Task: estimate the HSE06 result for ZrTiSi (space group P4/nmm, tetragonal) (remark: doubtful: it includes the strain energy of another functional's geometry).
Answer: energy relative to the P-62m phase 42.81 meV/atom

Task: estimate the HSE12s result for Pd2Ge (space group I4/mmm, tetragonal) (remark: doubtful: it includes the strain energy of another functional's geometry).
Answer: energy relative to the P-62m phase 137.9 meV/atom

Q: What does LDA give for TiNbGe (space group P4/nmm, tetragonal) (remark: doubtful: it includes the strain energy of another functional's geometry)?
A: The energy relative to the P-62m phase is 46.69 meV/atom.

Task: estimate the LDA (VWN) result for Ti2Ge (space group I4/mcm, tetragonal) (remark: doubtful: it includes the strain energy of another functional's geometry).
Answer: energy relative to the P-62m phase 57.99 meV/atom

Task: estimate the PET-OMat-S (machine-learned potential) result for Ti2Si (space group P4/nmm, tetragonal).
Answer: energy relative to the P-62m phase 38.98 meV/atom